First-principles data

PBE bands matched to HSE06, with golden-rule ionisation and PBE phonon scattering in an energy-diffusion equation run on 0.6 µm GaAs region doped to a level of 3 × 10¹⁶ per cm³ finished: field at which a hole creates 10⁴ electron–hole pairs per centimetre travelled = 0.296 MV/cm
PBE bands matched to HSE06, with golden-rule ionisation and PBE phonon scattering in an energy-diffusion equation run on 1.4 µm Al3GaAs4 region doped to a level of 2 × 10¹⁶ per cm³ finished: field at which a hole creates 10⁴ electron–hole pairs per centimetre travelled = 0.469 MV/cm